DFT results

Q: What does optB86b-vdW give for the SnS₂(1L)/Ga₂Se₃(1L) stack (polar Ga₂Se₃, α-In₂Se₃ prototype) (commensurate 1×1 on 1×1 cell with the polar layer strained, on reversal of that layer's dipole to point toward SnS₂ instead of away) (remark: not checked against measurements; rough, as the gap is nearly or fully closed; sensitive to the choice of valence shells)?
A: The (E_final − E_initial)/A is -0.55 meV/Å².

Task: estimate the rev-vdW-DF2 result for a bilayer heterojunction with a PtSe₂ top layer and a polar CuBiP₂S₆ bottom layer ((√3×√3)R30° on (1×1) supercells, strain on the polar layer, polarization reversed from away from PtSe₂ to toward PtSe₂) (remark: not checked against measurements; sensitive to the choice of valence shells).
Answer: (E_final − E_initial)/A -1.84 meV/Å²